InGaZnO4 quenched into the amorphous state at 270 K ps⁻¹, Ga atom (bonded to 4 O at 1.80 to 1.91 Å) (the lower in coupling of 2 such), melt-quench model no. 7, without defects | LAK on r2SCAN geometries (remark: such values missed their lab check; a learned potential made the glass) | quadrupole coupling C_Q of ⁷¹Ga: 22.2 MHz